DFT results

| Compound | Symmetry | Theory | Remark | Energy of mixing from Co8Pt and Fe8Pt in the I4/mmm structure [meV/atom] |
|---|---|---|---|---|
| orthorhombic Fe-Co-Pt compound Fe$_{3}$Co$_{5}$Pt | Imm2 | PBEsol | doubtful: the cell and its end members may not have kept one structure | 14.41 |
| orthorhombic Fe-Co-Pt compound Fe$_{4}$Co$_{4}$Pt | Imm2 | PBEsol | doubtful: the cell and its end members may not have kept one structure | 20.73 |
| orthorhombic Fe-Co-Pt compound Fe$_{6}$Co$_{2}$Pt | Immm | EAM (force field) | doubtful: the cell and its end members may not have kept one structure | -7.230 |